First-principles data

PBEsol predicts that the (11-20) face of Ba2MgSn6 (space group P-3m1) (film thickness 13.9 Å) has an electronic DOS in a window of about ±0.2 eV centered on the Fermi energy of 0.455 states/eV per atom.
PBEsol+D3(BJ)-ATM+SOC gives the (001) face of UMoC2 (space group Pnma) (film thickness 11.0 Å) a vacuum work function of 4.80 eV.
SevenNet-l3i5 (machine-learned potential) predicts that TiMn2Co6As6 (space group R-3) has a Voigt–Reuss–Hill shear modulus of 19.72 GPa, a VRH Young's modulus of 54.62 GPa, a maximum phonon frequency at Γ (simulation cell) of 284.4 cm⁻¹, an energy of mixing ΔE_mix (reference states: TiCo2As2 and MnCo2As2, both in space group P-3m1) of -0.648 meV/atom, a Voigt-Reuss-Hill Poisson ratio ν_VRH of 0.385 and a longitudinal sound speed in the polycrystalline material of 3.804 km s⁻¹.
PBEsol gives the (010) surface of Ag4SiSe4 (space group Cm) (4.4 Å film) a calculated VBM–CBM gap of 0.00 eV.
HSE06 gives Sn substituting for Ta in D022 TaAl3 (space group I4/mmm) (1 in 9) an electronic DOS in a window of about ±0.4 eV centered on the Fermi energy of 0.219 states/eV per atom.
HSE06 gives an Al dopant on a Zn site (site 6 of 8) in Zn8S3Te5 (space group Pm) (1/16 substitution) an energy of substitution of 1.12 eV.
r²SCAN predicts that a neutral Mn vacancy in Cs2MnF2Cl4 (space group I4/mmm) (36-atom cell) has a total magnetization of the cell of 13 Bohr magnetons and a largest on-site spin moment of 2.676 Bohr magnetons.
LDA predicts that Bi substituting for Te (site 3 of 3) in CdZn3SeTe3 (space group R3m) (1 in 12) (remark: doubtful: it includes the strain energy of another functional's geometry) has an energy of substitution of 1.80 eV.